Simulation summary

When Li on Ga's site next to Mn on Ga's site in wurtzite GaN [P63mc] (charge -1, Cs symmetry, local vibrational mode: the 4th highest of 7, in a phonon gap) is calculated with DFT-r2SCAN, the proportion of the vibrational mode's kinetic energy localised on the lithium of the defect is 0.30, the mode kinetic energy fraction on N at 2.00 Å from the defect's Li is 0.18, the mode kinetic energy fraction on N at 1.99 Å from the defect's Li is 0.17, the fractional contribution of a nearby gallium atom to the kinetic energy of the mode (greater of 2 such contributions) is 0.06, the squared amplitude of the normalized mass-weighted eigenvector on a nearby Ga atom (smaller value of 2 such atoms) is 0.06 and the inclination to the c axis of the motion of the lithium atom in the defect is 87 deg.